formula	symmetry	case	method	remark	highest Γ-point phonon frequency [1/cm]
MgZrIrCo	F-43m, No. 216	+3% biaxial strain in the (110) plane, other dimensions held	HSE12	without LO-TO splitting	306
Be3CdS3Se	R3m, No. 160	-	BEEF-vdW	without LO-TO splitting	608